Simulation summary

HfGaCuS<sub>3</sub> (#63) by r²SCAN => electronic permittivity by r2SCAN 10.55